Li3SbO4 (I-43m) was studied in DFT (r2SCAN), where its magnetic moment equals 0.00 μB per atom.
Within DFT (r2SCAN), Al1 Ge1 Te3 (R3̄) is found to have a magnetic moment of 0.00 μB per atom.
Mo1 Ta1 Te4 (Pmn2₁) was studied in DFT (r2SCAN), where its magnetic moment equals 0.00 μB per atom.
Ag2 Be1 S4 Si1 (I4̄) was studied in r2SCANh, where its magnetic moment equals 0.00 μB per atom.
Sc3 Te4 (Cmmm) was studied in DFT (r2SCAN), where its magnetic moment equals 0.00 μB per atom.
Fe17 O18 (P1̄) was studied in r2SCAN+U, where its magnetic moment equals 0.00 μB per atom.
CrB-type PrNi was studied in DFT (r2SCAN) (remark: 4f moments left out), where its magnetic moment equals 0.00 μB per atom. In experiments on it, the saturation moment per atom is 1.13 μB (bulk magnetization).
Within hybrid DFT (HSE06), BeZnSi2As4 (I-4) is found to have a magnetic moment of 0.00 μB per atom.
Ba2 Co1 O4 (P2₁/c) was studied in r2SCAN+U, where its magnetic moment equals 0.00 μB per atom.
Within DFT (r2SCAN), Ba6Rh2Ag (P-31m) (remark: the magnetic order is undecided) is found to have a magnetic moment of 0.05 μB per atom.
B4 O11 Sc2 Sr2 (P1̄) was studied in r2SCAN+rVV10, where its magnetic moment equals 0.00 μB per atom.
K3 S4 Sb1 (I4̄3m) was studied in r2SCAN+rVV10, where its magnetic moment equals 0.00 μB per atom.
Within rev-vdW-DF2, Hg2 La1 (P6/mmm) is found to have a magnetic moment of 0.00 μB per atom.
Ho2 Mn1 Si2 (C2/m) was studied in DFT (r2SCAN) (remark: 4f moments left out), where its magnetic moment equals 0.00 μB per atom.
Al2 Br1 Ga1 Na4 O12 Si3 (Cc) was studied in DFT (r2SCAN), where its magnetic moment equals 0.00 μB per atom.
TiTaN (P3m1) was studied in DFT (r2SCAN), where its magnetic moment equals 0.00 μB per atom.
C1 N2 O1 Sr2 (C2/c) was studied in rev-vdW-DF2, where its magnetic moment equals 0.00 μB per atom.
LiPN2 (I-42d) was studied in HSE06+D3, where its magnetic moment equals 0.00 μB per atom.
Within DFT (r2SCAN), O4 Pd1 Pr2 (I4/mmm) (remark: 4f moments left out) is found to have a magnetic moment of 0.00 μB per atom.
Within DFT (r2SCAN), Cu1 Rh4 (R3̄m) is found to have a magnetic moment of 0.00 μB per atom.
Within r2SCANh, In5 O12 Y3 (Ia3̄d) is found to have a magnetic moment of 0.00 μB per atom.
Within DFT (r2SCAN), BaBi2O5 (Cmcm) is found to have a magnetic moment of 0.00 μB per atom.
Within DFT (r2SCAN), Cu2 Sn7 Sr3 (Cmmm) is found to have a magnetic moment of 0.00 μB per atom.
O12 P2 Se1 Zr2 (Pc) was studied in r2SCAN+rVV10, where its magnetic moment equals 0.00 μB per atom.